| compound | case | method | Si-F separation at the saddle point (bond formed in the reaction) [angstrom] | O-H separation at the saddle point (bond formed in the reaction) [angstrom] | C-H separation at the saddle point (bond formed in the reaction) [angstrom] | r(F-H) at the TS, bond broken [angstrom] | r(O-H) at the TS, bond broken [angstrom] | r(Si-C) at the TS, bond broken [angstrom] |
|---|---|---|---|---|---|---|---|---|
| hydroxylated α-cristobalite SiO2(101) surface with a single-silanol density of 4.9 OH/nm² | etch step (*CH2)(*O)2SiF + HF(g) + H2O(g) → (*O)2SiF2 + *CH3 + H2O(g) (HF breaking the Si-C back bond, with H2O as the proton's relay; CH2 in place of one of the site's O neighbours), 1.63 nm² surface cell | r²SCAN+rVV10 | 1.66 | 0.97 | 1.30 | 2.22 | 1.37 | 2.01 |